Computed values

Ge4 S1 Se3 (Pc, monoclinic), neutral vacancy on the Ge sublattice (V$_{Ge}$) (site 4 of 4), 32-atom host supercell, chemical potentials taken from the elemental phases by optB86b-vdW (remark: doubtful: it includes the strain energy of another functional's geometry) → formation energy 1.45 eV
Mo14 Ta1 W1 (P4/mmm, tetragonal) by HSE03 → density of states within about 0.4 eV of the Fermi level 0.450 states/eV per atom